crystal, symmetry, case, theory, remark, result
TiPdSi, Pnma, "Ga substituting for Si, 1 in 16", HSE06, doubtful: it includes the strain energy of another functional's geometry, energy of substitution 1.02 eV
Mg3Au4Sn, Im-3m, "Sb-for-Sn substitution, 1 of 4 replaced", vdW-DF, doubtful: it includes the strain energy of another functional's geometry, energy of substitution 0.36 eV
NbTa8, I4/mmm, -, SevenNet-l3i5 (machine-learned potential), -, single-crystal elastic constant C44 14.93 GPa; highest phonon frequency at q = 0 for the cell used in the calculation 160.9 cm-1; Poisson's ratio (Voigt–Reuss–Hill average) 0.451; vL (polycrystal) 3.775 km/s; isotropic aggregate VS 1.128 km/s; elastic Debye temperature θD 145.2 K
BaAu2GaAl (100) surface, I-4m2, film thickness 4.5 Å, SG4, -, workfunction 3.18 eV
CsCuF3, P4/mbm, -, SevenNet-0 (machine-learned potential), -, K0 24 GPa
SrCaAg (001) surface, C2/m, film thickness 7.2 Å, r2SCAN, -, average nearest-neighbor distance ⟨dNN⟩ 3.049 angstrom; vertical distance between the film's topmost and bottommost nuclei 5.971 angstrom; min. internuclear distance 2.872 angstrom
TaNi9Si2, P4/mmm, -, r2SCAN, -, a 3.541 angstrom; lattice parameter c 10.48 angstrom
Pt2Ag3, P2/m, -, TM, -, density of states N(E) averaged over approximately EF ± 0.4 eV 0.486 states/eV per atom
CaP4, P2_1/c, -, PBEsol, -, elastic Debye temperature θD 357.3 K
Sc5Pd2As, Fmmm, "neutral Sc self-interstitial, supercell size: 32 atoms, reference: pure elements", vdW-DF-cx, doubtful: it includes the strain energy of another functional's geometry, formation energy 2.66 eV
Y2MnS4, Cmc2_1, "neutral vacant S site (site 3 of 4), 28 atoms per supercell", GAM, not the ground state, total magnetic moment per cell 18 Bohr magnetons; maximum spin magnetic moment on a single atom 4.423 Bohr magnetons
ordered Mg0.8Zn0.2Cu, P4/mmm, "neutral antisite Mg on the Zn sublattice, supercell size: 40 atoms, reference: pure elements", PET-OMAD-S (machine-learned potential), -, formation energy 0.13 eV
Sc2SbTe, R-3m, -, PET-MAD-S 1.6 (machine-learned potential), -, lowest zone-centre optic mode frequency (negative when imaginary) 103.1 cm-1
SnGeTe2, R3m, -, r²SCAN+rVV10, -, a 4.187 angstrom; lattice parameter c 24.68 angstrom; calculated density 5.938 g/cm³; average nearest-neighbor distance ⟨dNN⟩ 2.888 angstrom; mean interlayer d-spacing 8.225 angstrom
In2Ga4N5As, P3, "neutral vacant In site (4-fold site), supercell size: 36 atoms, reference: pure elements", vdW-DF, doubtful: it includes the strain energy of another functional's geometry, formation energy 5.23 eV
Lu2Cu2In, P4/mbm, "(100) surface, 10.9 Å film", PBEsol, -, workfunction 3.43 eV